Crystal; Symmetry; System; Method; Remark; Result; experiment
Cs1 Li2 S4 Sn2 Tl1; No. 8; -; GGA-PBEsol; doubtful; "average electronic part of the relative permittivity 7.511; directionally averaged long-wavelength refractive index 2.741"; -
Hg4 Na4 Se3 Te1; No. 8; -; r²SCAN; -; "average electronic part of the relative permittivity 6.075; directionally averaged long-wavelength refractive index 2.465"; -
zincblende CdS; -; -; r²SCAN; -; "average electronic part of the relative permittivity 5.496; directionally averaged long-wavelength refractive index 2.344; birefringence n_∥ − n_⊥ relative to the optic axis 0.000"; "electronic permittivity = 5.27 (zincblende), refractive index = 2.5 (hawleyite, at 589 nm); CdS (P63mc): size of the birefringence = 0.017 (single crystal, at 1400 nm)"
Ca1 S3; No. 41; -; r2SCAN+D3(BJ)-ATM; doubtful; "average electronic part of the relative permittivity 5.638; directionally averaged long-wavelength refractive index 2.374"; -
In1 N6 Sc1 W2; No. 6; -; r²SCAN; -; "average electronic part of the relative permittivity 7.428; directionally averaged long-wavelength refractive index 2.725"; -
Pd1 Rb2 Te2; No. 71; -; r²SCAN; doubtful; "average electronic part of the relative permittivity 6.592; directionally averaged long-wavelength refractive index 2.567"; -
K1 Nb1 Se3; No. 148; -; r2SCAN+D3(BJ); doubtful; "average electronic part of the relative permittivity 8.763; directionally averaged long-wavelength refractive index 2.960"; -
Bi4 O7; No. 2; -; GGA-PBEsol; doubtful; "average electronic part of the relative permittivity 7.167; directionally averaged long-wavelength refractive index 2.677"; -
Sn2F3I; Cmcm; -; SOGGA; -; "average electronic part of the relative permittivity 5.045; directionally averaged long-wavelength refractive index 2.246"; -
Cs2 O3 Pb2; No. 166; -; GAM; doubtful; "average electronic part of the relative permittivity 4.515; directionally averaged long-wavelength refractive index 2.125"; -
Nb2 S6 Sr1; No. 12; -; GGA-PBEsol; doubtful; "average electronic part of the relative permittivity 9.574; directionally averaged long-wavelength refractive index 3.094"; -
Cd3 Mg1 Se1 Te3; No. 25; [010] axis strained uniaxially by -2%; GGA-PBEsol; doubtful; "average electronic part of the relative permittivity 7.791; directionally averaged long-wavelength refractive index 2.791"; -